DFT-HSE06 predicts that a vacancy of N next to a vacancy of Si in beta-Si3N4 in P63/m (charge +1, spin 1, on the N site with 3 Si at a mean 1.73 Å, about C1 symmetry, nucleus: Si with 4 N at 1.69 to 1.74 Å, 1.69 Å from the atom with the most spin) (remark: the isotropic part lacks core polarization) has a smallest-magnitude principal value of the ²⁹Si hyperfine tensor of 9.59 MHz, a middle principal silicon-29 HFC value by magnitude of 13.3 MHz and a ²⁹Si A-tensor eigenvalue of greatest magnitude of 14.2 MHz.
rev-vdW-DF2//r2SCAN+rVV10 predicts that the reaction H* + H* → H2(g) (recombinative desorption) at two bonded surface atoms (Ge-H and Sn-H) on H/Ge(110) (slab model with a 1.36 nm² lateral cell) (remark: r2SCAN+rVV10 missed its lab check on barriers; a higher saddle may lie on the way; the surface rearranged as it relaxed) has a forward activation energy of 1.64 eV and a reverse barrier from the adsorbed products of 1.17 eV.
PBEsol (partly with r2SCAN force constants) + T-matrix and Boltzmann transport predicts that O(i) in wurtzite gallium nitride in P63mc, hexagonal (with 1 × 10²⁰ cm⁻³ of charge-neutral defects) (remark: the same calculation in r2SCAN missed its lab check; rough, as an atom is too loosely held to be harmonic) has a lattice thermal conductivity perpendicular to the c axis at 300 K of 98.1 W/m-K and a κ_L ∥ c at 300 K of 85.4 W/m-K.
transition-state theory on r2SCAN+rVV10 gives bis(cyclopentadienyl)cobalt adsorbed on a full inhibitor layer of (dimethylamino)trimethylsilane (bound by SiMe3(NMe2) + H* → SiC3H9* + C2H7N; 2.8 per nm²), less one molecule per cell, on a-SiO2 with an OH site density of 4.1 sites/nm² (10 Pa gas pressure, 1.45 nm² cell) (remark: not checked against measurements; one patch of a glass that a learned potential made; the slab has a lower form; with estimated vibrations) a log10(θ) at adsorption-desorption equilibrium for the intact molecule, 250 °C, reactions ignored of -6.1.
r2SCAN+rVV10 gives the reaction OH* + CF3COOH → O2CCF3* + H2O (surface group's replacement) on hydroxylated monoclinic ZrO2(-111) with 4.5 bridging OH/nm² (slab model with a 1.33 nm² lateral cell) (remark: a more strongly bound state lies off this path) a zero-point energy correction to the adsorption energy before reaction of 0.00 eV.
DFT (LDA) predicts that nonpolar layered hexagonal AlN with its layers kept flat and 16.7% of its cation sites taken by In in unbroken chains along c (supercell of Al40In8N48, σ_ij = 0 for all components) (remark: not checked against measurements) has a lattice parameter a of 3.338 Å and a lattice parameter c of 4.302 Å.
ωB97M-V without VV10//ωB97X-D3(BJ) predicts that gaseous TeHPh (name: hydrido(phenyl)tellurium) has a μ_tot of 1.32 D.
r2SCAN + harmonic transition-state theory predicts that an N dangling bond bonded to two Si, close to the interface of Si3N4 on (001) Si (1.6 Å into the amorphous Si3N4 from interface 2, total charge 0, reaction: N-H → bare N + H in a nearby bond) (remark: one path at one site in one model; only H's modes are counted, with one too many at the saddle; no tunnelling; not checked against measurements) has a forward H/D kinetic isotope effect at 125 °C of 3.7, a forward H/D kinetic isotope effect at 400 °C of 1.9, a hydrogen-to-deuterium isotope effect on the backward reaction rate at 125 °C of 1.7 and a hydrogen-to-deuterium isotope effect on the backward reaction rate at 400 °C of 1.3.
B2GP-PLYP-D3(BJ)//ωB97X-D3(BJ) predicts that the gas-phase dissociative electron attachment e⁻ + ReO(OMe) → Re(OMe) + O⁻ (remark: not checked against measurements) has a thermodynamic threshold energy at 0 K of 5.87 eV.
LAK on r2SCAN geometries predicts that an O atom (bonded to 1 In, 1 Ga and 2 Zn; 3.15 Å from the defect) at an O vacancy (charge +2; the missing O was bonded to 1 In, 1 Ga and 2 Zn; nearest metals In at 2.2 Å, Zn at 2.6 Å, Zn at 2.8 Å, Ga at 2.9 Å and Zn at 3.0 Å) in amorphous In-Ga-Zn-O (In:Ga:Zn = 5:1:6) (remark: such values missed their lab check; a learned potential made the glass; the structure isn't a minimum in HSE06) has a C_Q (e²qQ/h) of ¹⁷O of 2.60 MHz.
DD-PBE0 gives oxygen vacancy in 3:1:2 amorphous In-Ga-Zn oxide (In:Ga:Zn cation ratio) (N = 168 atoms, sample 6, E_F − E_CBM = 0, with respect to ½O2) (remark: a learned potential made the glass; not checked against measurements; corrected for the glass's own relaxation) a formation energy of the energetically most favourable site, charge 0 of 2.41 eV.
HSE06 (relaxed in HSE06) predicts that an interstitial O2 molecule in amorphous Ga2O3 (remark: a learned potential made the glass; not checked against measurements, and a related check on crystals missed) has a standard deviation over sites beside voids of the effective correlation energy U of 0.63 eV.